Within DFT (r2SCAN), Bi on Si's site next to interstitial H in diamond cubic Si in Fd-3m (in its lowest form at each charge) is found to have a lowest principal value of the elastic dipole (positive if it expands the crystal) (charge 0) of 9.7 eV, a middle principal value of the elastic dipole (positive if it expands the crystal) (charge 0) of 9.7 eV and a highest principal value of the elastic dipole (positive if it expands the crystal) (charge 0) of 11.8 eV.
Ru(EtCp)2 adsorbed on Ir(111), with a quarter layer of O in fcc hollows (2×2) (molecularly adsorbed at 0.98 per nm²) was studied in r²SCAN+rVV10 (remark: partly dissociated, with a bond stretched by over 18%), where its shortest bond from adsorbate C to surface Ir equals 2.10 Å, its largest change in C-H bond length on adsorption equals 0.200 Å, its largest change in C-C bond length on adsorption equals 0.047 Å and its largest change in Ru-C bond length on adsorption equals 0.043 Å.
Within scalar-relativistic r²SCAN, a neutral Ba atom interacting with a neutral Ir atom in vacuum (most stable electronic state found, plus sign indicates excess positive charge on the Ir side) is found to have a dipole moment (0.4 Å apart) of -4.80 D, a dipole moment (0.45 Å apart) of -4.11 D, a dipole moment (0.5 Å apart) of -1.88 D, a dipole moment (0.6 Å apart) of -2.42 D, a dipole moment (0.7 Å apart) of -3.40 D and a dipole moment (0.8 Å apart) of -0.55 D.
Si-Sn bond oxidation in an aqueous medium with H2O2 as the oxidizing agent (SiGeSn represented by a Si(OH)3-SnH3 cluster) (stepwise oxidative pathway, 1 M etchant, 3 added explicit waters) was studied in ωB97M-V/SMD//B3LYP-D4 (remark: this method missed its lab check; the vibrations don't confirm a saddle), where its Gibbs energy of the first transition state relative to the separated reactants (Si-O forms, 25 °C) equals 56.4 kJ/mol.
H loss from cyclo[CH(CH2CH3)CH2CH2CH2CH2]* to the surface, giving cyclo[C(CH2CH3)CH2CH2CH2CH2]* + H*, on Rh(211) was studied in harmonic transition-state theory on RPBE//rev-vdW-DF2, where its log10 of the backward rate constant in s⁻¹ (300 °C, per site at unit coverages) equals 5.9 and its log10 of the reaction probability per collision from the gas (300 °C) equals -13.9.
Within optB88-vdW//rev-vdW-DF2, dissociation of adsorbed Ru(CH3CH) into Ru* and CH3CH* on Ru(10-11) (remark: this method puts whole depositions too far uphill) is found to have a reaction energy (each species adsorbed separately) of -0.28 eV.
surface-bound NbH on silicon-terminated NbSi2(10-12) was studied in rev-vdW-DF2 (remark: this method missed its lab check; the surface itself rearranges), where its formation energy (against Nb(s) and H2(g)) equals -0.07 eV.
The band of the rock of CH3 bonded to N (the 3rd highest in wavenumber of 3 such; 4 modes per cell) at the reacting site after the step N-H* + SiMe2(NMe2)2 → N-SiMe(NMe2)2* + CH4 on NH2/NH-terminated β-Si3N4(0001) (6.0 NH2 nm⁻², 6.0 NH nm⁻²) (1.5 nm² surface cell) was studied in DFT-PBEsol (remark: not checked against measurements; the product may have lower forms; rough, from few k-points), where its infrared intensity (per cell, summed over both in-plane directions) equals 2.7 km/mol.
isolated Li atom on defective free-standing ML 1T-HfS2 (one V_S, upper S sublayer) (at the top of the penetration barrier) was studied in r²SCAN+rVV10, where its height above the sheet's mid-plane equals -0.15 Å, its Bader charge of Li equals 0.84 e, its Hirshfeld moment of Li equals 0.00 μB, its net spin moment equals 1 μB, its shortest Li-S distance equals 2.27 Å and its shortest Li-Hf distance equals 2.60 Å.
CH3CHCH2N(CH3)CH3 adsorbed on Al-terminated θ-CuAl2(001) was studied in rev-vdW-DF2, where its net Bader charge on the adsorbate equals -0.83 e, its work function change on adsorption (one adsorbate per 1.46 nm²) equals -0.64 eV and its highest harmonic wavenumber of the adsorbate equals 3034 cm-1.
Within r²SCAN on HSE06 geometries, a Cr dopant on an Al site in α-Al2O3 (charge 0, spin 3/2, about C3 symmetry, nucleus: O with 3 Al at 1.84 to 1.96 Å and 1 Cr at 1.94 Å, 1.94 Å from the atom with the most spin, mean of 3 alike) (remark: in a test radical the isotropic part was over 25% off the all-electron value) is found to have an isotropic ¹⁷O hyperfine coupling a of -0.15 MHz and an axial ¹⁷O hyperfine coupling b (A∥ = a + 2b) of 1.43 MHz.
the gas-phase dissociation ZnMeBr → ZnBr + CH3 was studied in ωB97M-V//ωB97X-D3(BJ) (remark: not checked against measurements), where its bond dissociation energy at 0 K equals 3.17 eV.